Computed values

Crystal  Symmetry  System  Theory  Remark  Net spin on all the Co atoms [electrons]  Net spin on all the Si atoms [electrons]  Net spin on all the Zn atoms [electrons]
diamond cubic Si  Fd-3m  Zn on Si's site next to interstitial Co, charge 0, spin 1/2, about Cs symmetry  PBEsol on HSE06 geometries  the ground state is unsure; may be spin-contaminated  0.93  0.02  0.05